Simulation summary

| formula | symmetry | theory | computed difference between the minimum direct gap and the fundamental band gap of the freestanding monolayer [eV] | ionisation energy of a free-standing layer [eV] | vacuum level offset ΔE_vac between the two sides of an isolated layer [eV] | computed ΔEg (free-standing 1L − bulk) [eV] | isolated-layer net areal moment density m/A [μB per nm²] |
|---|---|---|---|---|---|---|---|
| rhombohedral BiSbTeSe2 | R3m | r2SCAN+rVV10 | 0.28 | 5.61 | 0.64 | 0.47 | 0 |
| rhombohedral Sn2Te3 | R-3 | rev-vdW-DF2 | 0.00 | 5.60 | 0.00 | 0.57 | 0 |